DFT results

Ti4Rh5In (P4/mmm) by r2SCAN meta-GGA (remark: metallic, and in good metals electrons carry most of the heat) => bulk over shear modulus 3.63, longitudinal sound speed 5.33 km/s, transverse sound speed 2.39 km/s, mean sound speed 2.70 km/s, Debye temperature 325 K, minimum lattice thermal conductivity 0.92 W/(m K)